Calculated properties

Formula; Case; Theory; Remark; Onset of the O K-edge absorption (where the cross-section reaches 0.25 Mb) [eV]; Centroid of the O K-edge absorption (over 528 to 548 eV) [eV]; Peak energy of the O K-edge absorption (1st of 3 peaks) [eV]; Peak energy of the O K-edge absorption (2nd of 3 peaks) [eV]; Peak energy of the O K-edge absorption (3rd of 3 peaks) [eV]
a-InGaZnO4 model prepared by cooling at 270 K/ps; "O atom (neighbours Zn at 1.89 Å (which has 4 O), Zn at 1.95 Å (5 O), In at 2.02 Å (5 O); 3.09 Å from the defect) at an O vacancy (charge +2; the missing O was bonded to 1 In, 1 Ga and 2 Zn; nearest metals In at 2.4 Å, Zn at 2.4 Å, Ga at 2.6 Å, Zn at 3.0 Å and Zn at 3.2 Å), 1 eV broadening, energy scale calibrated to ZnO's measured peak"; r2SCAN with half a core hole; "such values missed their lab check; a learned potential made the glass"; 530.97; 538.67; 533.8; 536.3; 541.8